| Formula | Space group | System | Functional | on-site force constant of Si along the softest direction [eV/Å²] | on-site force constant of Si along the intermediate principal axis [eV/Å²] | on-site spring constant k_max of silicon in the direction of greatest stiffness [eV/Å²] |
|---|---|---|---|---|---|---|
| bixbyite In2O3 | Ia-3 | Si on O's site, charge +4, Si relaxed off the site, like an interstitial beside a vacancy | PBEsol | 37.0 | 43.4 | 44.1 |